Simulation summary

Q: What does r2SCAN+rVV10 give for RbNdTe2 (R-3m)?
A: The shortest Nd–Te distance is 3.19 Å and the shortest Rb–Te distance is 3.63 Å.

Task: estimate the r2SCAN+U result for bismuth iron oxide (Bi$_{2}$Fe$_{2}$O$_{7}$) (Fd$\bar{3}$m, no. 227).
Answer: shortest Fe–O distance 1.97 Å and shortest Bi–O distance 2.22 Å

Q: What does r2SCAN give for silver bismuth rhodium oxide (AgBi$_{2}$RhO$_{6}$) (R3, no. 146)?
A: The shortest Rh–O distance is 1.99 Å, the shortest Bi–O distance is 2.18 Å and the shortest Ag–O distance is 2.28 Å.

Task: estimate the r2SCAN result for ZnGaAlSe4 (I-4).
Answer: shortest Al–Se distance 2.40 Å, shortest Ga–Se distance 2.42 Å and shortest Zn–Se distance 2.47 Å

Q: What does r2SCAN+rVV10 give for indium telluride (In$_{2}$Te$_{5}$) (I4/m, no. 87)?
A: The shortest In–Te distance is 2.83 Å and the nearest-neighbour Te–Te distance is 3.04 Å.

Task: estimate the r2SCAN result for zircon-type SmAsO$_{4}$.
Answer: shortest As–O distance 1.69 Å and shortest Sm–O distance 2.37 Å

Q: What does r2SCAN give for NaBeAs (P63/mmc)?
A: The shortest Be–As distance is 2.20 Å and the shortest Na–Be distance is 3.13 Å.

Q: What does r2SCAN+rVV10 give for NiS$_{2}$F$_{2}$ (P$\bar{1}$, no. 2)?
A: The nearest-neighbour S–S distance is 1.91 Å and the shortest Ni–F distance is 1.95 Å.